intermetallic Pd4Tl3 (R-3) / PET-OMAD-S (machine-learned potential) / E_form: -0.2 eV per atom
Zr2Pd2InP (zirconium palladium indium phosphide) (I-42d) / DFT-r2SCAN (remark: doubtful) / hole effective mass (harmonic mean over directions): 0.665 m_0